TiAs2 (Pnma)
functional: the RPA on formation and cohesion (on PBEsol's orbitals)
cohesive energy in the random-phase approximation: 4.02 eV per atom

KNiF4 (Cmcm)
functional: r2SCAN+U
calculated density: 3.42 g/cm3